DFT results

* InGaZnO4 in the amorphous phase, Ga atom (bonded to 4 O; 3.82 Å from the defect) at an O vacancy (charge +2; the missing O was bonded to 3 In and 1 Ga; nearest metals In at 2.2 Å, Ga at 2.4 Å, In at 2.4 Å, In at 2.6 Å and Ga at 3.4 Å): HSE06 on r²SCAN geometries (remark: such values missed their lab check; a learned potential made the glass) ⁷¹Ga quadrupolar coupling constant C_Q -24.9 MHz